Calculated properties

At the GGA-PBEsol level, Mn<sub>3</sub>Ni<sub>2</sub>AgP<sub>3</sub> (space group Amm2, no. 38) (biaxially strained by +0.8% in the (001) plane) shows a maximum first-shell Ag–neighbour separation r<sub>max</sub> of 2.801 angstrom and a relative change in the (001) interplanar spacing of -0.918 %. According to GGA-PBEsol, sylvanite (AuAgTe<sub>4</sub>) (biaxially strained by -3% in the (100) plane) has a maximum first-shell Ag–neighbour separation r<sub>max</sub> of 3.013 angstrom and a relative change in the (100) interplanar spacing of 2.193 %. At the r2SCAN meta-GGA level, alpha-silver antimony disulfide (space group C2/c, no. 15) (+1.5% uniaxial deformation along [001]) shows a maximum first-shell Ag–neighbour separation r<sub>max</sub> of 2.640 angstrom and an avg. transverse strain ε<sub>T</sub> of -0.559 %. According to GGA-PBEsol, PtAgCuAl (space group Pmmm) (-1% biaxial strain in the (001) plane) has a maximum first-shell Ag–neighbour separation r<sub>max</sub> of 2.820 angstrom.